Simulation summary

formula  space group  theory  result  observed
ZnNi2Sc  Fm-3m, cubic  r2SCAN meta-GGA  ρ 7.08 g/cm3; cohesive energy per atom 4.10 eV per atom; Fermi-level density of states 0.69 per eV per atom  -
Cs2PdCl4  P4/mmm  r2SCAN+rVV10  ρ 3.39 g/cm3; cohesive energy per atom 3.30 eV per atom  density = 3.39 g/cm³ (tetragonal)
Cr2AgLiS4  Cm, monoclinic  r2SCAN meta-GGA  ρ 4.21 g/cm3; E_hull (compound itself excluded from the hull) 57 meV atom⁻¹; cohesive energy per atom 3.87 eV per atom  -
Co2HfLiH6  Fm-3m, cubic  r2SCAN meta-GGA  ρ 7.42 g/cm3; cohesive energy per atom 3.41 eV per atom; Fermi-level density of states 0.19 per eV per atom  -
scheelite-type RbIO4  -  rev-vdW-DF2  ρ 4.02 g/cm3; E_hull (compound itself excluded from the hull) 119 meV atom⁻¹  density = 3.918 g/cm³ (tetragonal H0_4)
Ni3Ca2Si5  Ibam, orthorhombic  r2SCAN meta-GGA  ρ 4.35 g/cm3; E_hull (compound itself excluded from the hull) -13 meV atom⁻¹; cohesive energy per atom 4.74 eV per atom; Fermi-level density of states 0.33 per eV per atom  -
Co3PdH  Pm-3m  r2SCAN meta-GGA  ρ 9.56 g/cm3; E_hull (compound itself excluded from the hull) 145 meV atom⁻¹; cohesive energy per atom 4.02 eV per atom; Fermi-level density of states 0.58 per eV per atom  -
TbTe3  Cmcm  r2SCAN+rVV10  ρ 7.46 g/cm3; E_hull (compound itself excluded from the hull) -23 meV atom⁻¹; Fermi-level density of states 0.19 per eV per atom  -
Li5NaB2N4  Cmmm, orthorhombic  r2SCAN meta-GGA  ρ 1.88 g/cm3; E_hull (compound itself excluded from the hull) 29 meV atom⁻¹; cohesive energy per atom 4.27 eV per atom  -
cotunnite-type PbF2  -  r2SCAN meta-GGA  ρ 8.50 g/cm3; cohesive energy per atom 4.08 eV per atom  density = 8.24 g/cm³ (α, orthorhombic), cohesive energy = 244.2 kcal/mol, or 3.53 eV per atom (PbCl2 type)
RhBC4N4  I-4m2, tetragonal  r2SCAN meta-GGA  ρ 2.04 g/cm3; E_hull (compound itself excluded from the hull) 391 meV atom⁻¹; cohesive energy per atom 6.01 eV per atom  -
Cr2NiS4  C2/m, monoclinic  r2SCAN+rVV10  ρ 4.30 g/cm3  -
CaMnF3  Pm-3m  r2SCAN+U  ρ 2.94 g/cm3; E_hull (compound itself excluded from the hull) 601 meV atom⁻¹  -
MnCoSe2  Pmc21, orthorhombic  r2SCAN+rVV10  ρ 4.96 g/cm3; cohesive energy per atom 4.03 eV per atom  -
Tc3N2  P3m1, trigonal  r2SCAN meta-GGA  ρ 9.68 g/cm3; E_hull (compound itself excluded from the hull) 78 meV atom⁻¹; cohesive energy per atom 5.78 eV per atom; Fermi-level density of states 0.41 per eV per atom  -
CoYC2  Cc, monoclinic  r2SCAN meta-GGA  ρ 5.96 g/cm3; E_hull (compound itself excluded from the hull) -64 meV atom⁻¹; cohesive energy per atom 6.41 eV per atom; Fermi-level density of states 0.32 per eV per atom  -
Zr2N2S  P-3m1, trigonal  DFT (PBE)  ρ 5.48 g/cm3; cohesive energy per atom 6.90 eV per atom  -
HgMgLi2As2  P-4m2, tetragonal  r2SCAN meta-GGA  ρ 5.32 g/cm3; E_hull (compound itself excluded from the hull) 11 meV atom⁻¹; cohesive energy per atom 2.47 eV per atom  -
RbReO4  I41/a  r2SCAN+rVV10  ρ 5.15 g/cm3; E_hull (compound itself excluded from the hull) -171 meV atom⁻¹; cohesive energy per atom 5.43 eV per atom  density = 4.99 g/cm³ (H0_4)
VFe2CoO6  R3, rhombohedral  r2SCAN meta-GGA  ρ 5.33 g/cm3; cohesive energy per atom 5.42 eV per atom; Fermi-level density of states 0.391 per eV per atom  -
BeCaC  Pnma, orthorhombic  r2SCAN meta-GGA  ρ 2.59 g/cm3; cohesive energy per atom 4.66 eV per atom  -
Zn3K4Sb3  R3m, rhombohedral  r2SCAN+rVV10  ρ 3.42 g/cm3; cohesive energy per atom 2.15 eV per atom; Fermi-level density of states 0.166 per eV per atom  -
half-Heusler NiScSb  -  r2SCAN meta-GGA  ρ 6.67 g/cm3; E_hull (compound itself excluded from the hull) -239 meV atom⁻¹; cohesive energy per atom 4.73 eV per atom  -
MnNaF4  C2/c, monoclinic  r2SCAN+U+rVV10  ρ 3.57 g/cm3; E_hull (compound itself excluded from the hull) 20 meV atom⁻¹  -